First-principles data

Q: What does PBEsol give for Ga<sub>5</sub>Al<sub>2</sub>Sb<sub>7</sub> (#119) (uniaxial strain ∥ [001]: -2.4%)?
A: The E<sub>strain</sub> is 2.933 meV/atom and the uniaxial stress (tension positive) is -1.284 GPa.

Q: What does SevenNet-l3i5 (machine-learned potential) give for ordered Si<sub>1.5</sub>Ge<sub>0.5</sub>C (#8) ((001) plane strained biaxially by -1.5%)?
A: The E<sub>strain</sub> is 2.976 meV/atom and the average in-plane normal stress (+ tensile, − compressive) is -2.346 GPa.

Task: estimate the r²SCAN+D3(BJ) result for ordered CrS<sub>1.5</sub>Se<sub>0.5</sub> (#156) ((0001) plane strained biaxially by +0.5%).
Answer: E<sub>strain</sub> 0.632 meV/atom and average in-plane normal stress (+ tensile, − compressive) 1.236 GPa

Task: estimate the PBEsol result for Sc<sub>2</sub>GaF<sub>9</sub> (#164) (under uniaxial strain of -3.6% in the [0001] direction, other dimensions fixed) (remark: doubtful: two programs disagree under PBEsol).
Answer: E<sub>strain</sub> 8.632 meV/atom

Task: estimate the HSE06 result for LuSeO3F (P-1) (-0.5% biaxial strain in the (001) plane) (remark: doubtful).
Answer: E<sub>strain</sub> 0.552 meV/atom and average in-plane normal stress (+ tensile, − compressive) -0.873 GPa

Q: What does SCAN give for MgZnS2 (P-4m2) (+1.5% biaxial strain in the (001) plane, other dimensions held)?
A: The E<sub>strain</sub> is 4.389 meV/atom and the average in-plane normal stress (+ tensile, − compressive) is 2.305 GPa.

Task: estimate the PET-OMAD-S (machine-learned potential) result for Al<sub>5</sub>GaP<sub>5</sub>As (#25) (under +4.5% shear between [001] and [010]).
Answer: E<sub>strain</sub> 7.040 meV/atom and τ 2.428 GPa

Q: What does r²SCAN give for HfO2 (Pca21) (+3.38% shear strain between [010] and [001])?
A: The E<sub>strain</sub> is 3.854 meV/atom and the τ is 3.274 GPa.

Q: What does PBEsol give for Hg3ZnS2Te2 (P3m1) (-1.2% biaxial strain in the (0001) plane)?
A: The E<sub>strain</sub> is 2.332 meV/atom and the average in-plane normal stress (+ tensile, − compressive) is -1.047 GPa.

Task: estimate the EAM (force field) result for WNi<sub>4</sub>Al<sub>3</sub> (#139) (uniaxial strain ∥ [001]: -2%).
Answer: E<sub>strain</sub> 0.909 meV/atom and uniaxial stress (tension positive) -1.087 GPa

Task: estimate the HSE06 result for Mo4IrRhCu2 (P4/mmm) (-3% biaxial strain in the (001) plane).
Answer: E<sub>strain</sub> 38.58 meV/atom and average in-plane normal stress (+ tensile, − compressive) -16.27 GPa

Task: estimate the r²SCAN result for ordered Na<sub>0.5</sub>Li<sub>0.5</sub>BC (#187) (under uniaxial strain of +3% in the [0001] direction, other dimensions fixed).
Answer: E<sub>strain</sub> 4.840 meV/atom and uniaxial stress (tension positive) 6.148 GPa

Q: What does MACE-MPA-0 (machine-learned potential) give for Ti<sub>3</sub>Rh<sub>2</sub>Cu<sub>2</sub>Al (#25) ((001) plane strained biaxially by +1.6%)?
A: The E<sub>strain</sub> is 2.906 meV/atom and the average in-plane normal stress (+ tensile, − compressive) is 1.954 GPa.

Task: estimate the Stillinger-Weber (force field) result for ordered CdSe<sub>0.75</sub>Te<sub>0.25</sub> (#8) ((100) plane strained biaxially by -1.2%).
Answer: E<sub>strain</sub> 2.696 meV/atom and average in-plane normal stress (+ tensile, − compressive) -1.257 GPa

Task: estimate the PET-OMAD-S (machine-learned potential) result for In<sub>3</sub>BN<sub>2</sub>P<sub>2</sub> (#156) (-3.6% (0001) biaxial strain, out-of-plane dimension fixed).
Answer: E<sub>strain</sub> 31.52 meV/atom and average in-plane normal stress (+ tensile, − compressive) -8.982 GPa

Task: estimate the PET-OMat-S+D3(BJ) (machine-learned potential) result for NaAlSe2 (I-42d) (-1.6% uniaxial strain along [110]) (remark: doubtful: it relaxed to a cell whose proportions differ from the given one's by over 8%).
Answer: E<sub>strain</sub> -0.853 meV/atom and uniaxial stress (tension positive) 0.608 GPa

Q: What does PET-OMat-S (machine-learned potential) give for IrCoRhAl<sub>4</sub> (#38) ((001) plane strained biaxially by +2%)?
A: The E<sub>strain</sub> is 10.22 meV/atom and the average in-plane normal stress (+ tensile, − compressive) is 5.455 GPa.

Task: estimate the MACE-MPA-0 (machine-learned potential) result for Al<sub>8</sub>SiCN<sub>4</sub>S<sub>2</sub> (#38) (uniaxial strain ∥ [100]: -4.5%).
Answer: E<sub>strain</sub> 12.07 meV/atom and uniaxial stress (tension positive) -6.015 GPa

Task: estimate the PET-OMat-S (machine-learned potential) result for ordered MnAl<sub>1.5</sub>Ga<sub>1.5</sub> (#21) ((001) plane strained biaxially by -1.2%).
Answer: E<sub>strain</sub> 3.005 meV/atom and average in-plane normal stress (+ tensile, − compressive) -2.727 GPa

Q: What does MACE-MPA-0 (machine-learned potential) give for Ti<sub>7</sub>Bi (#139) ((110) plane strained biaxially by +3%)?
A: The E<sub>strain</sub> is 21.69 meV/atom and the average in-plane normal stress (+ tensile, − compressive) is 6.098 GPa.

Task: estimate the PBEsol result for ordered In<sub>0.5</sub>Al<sub>0.5</sub>As (#156) ((11-20) plane strained biaxially by -3%).
Answer: E<sub>strain</sub> 17.18 meV/atom and average in-plane normal stress (+ tensile, − compressive) -3.517 GPa

Q: What does MACE-MPA-0 (machine-learned potential) give for HfAuZn<sub>4</sub> (#191) (uniaxial strain ∥ [0001]: -0.8%)?
A: The E<sub>strain</sub> is 0.374 meV/atom and the uniaxial stress (tension positive) is -0.929 GPa.

Q: What does SevenNet-0 (machine-learned potential) give for Ga<sub>2</sub>Al<sub>2</sub>BAs<sub>5</sub> (#160) (uniaxial strain ∥ [0001]: -2.4%)?
A: The E<sub>strain</sub> is 4.185 meV/atom and the uniaxial stress (tension positive) is -2.600 GPa.

Q: What does SevenNet-l3i5 (machine-learned potential) give for Mg2Hf2Pt4SbAs3 (C2) (-2.4% biaxial strain in the (001) plane)?
A: The E<sub>strain</sub> is 10.52 meV/atom and the average in-plane normal stress (+ tensile, − compressive) is -3.570 GPa.